Simulation summary

According to r2SCAN+rVV10, an inhibitor layer of benzoic acid (bound by PhCOOH → C7H5O2* + ½ H2) on clean TiN(100) (lateral cell area: 1.78 nm²) (remark: this method missed its lab check on layers' densities and losses; its electronic state is in doubt) has a saturation coverage (until sites run out or further molecules gain over 1.8 eV less than the first) of 5.6 molecules per nm².